rock-salt PbTe (Fm-3m), -1% uniaxial strain along [001] by GW (G₀W₀@PBE) -> calculated minimum direct band gap 1.141 eV [measured: unstrained PbTe (rocksalt, Fm-3m): smallest direct gap 0.32 eV (300 K)]
trigonal Zr4In2BO (P-3m1, trigonal), at 4 GPa by DFT (PBEsol) -> electronic DOS g(EF) 0.446 states/eV per atom
hexagonal AlB7P8 (P-6m2, hexagonal) by PBE+D3(BJ) -> volume per atom 16.1 Å³ per atom
LaScSi2O7 (C2) by vdW-DF-cx (remark: doubtful) -> harmonic average of the effective mass of holes over crystal directions 2.012 m_0